Simulation summary

With GGA-PBE, we obtain for rock-salt SiC (Fm-3m) (remark: doubtful: it includes the strain energy of another functional's geometry) an energy relative to the P63mc structure of 738.4 meV/atom.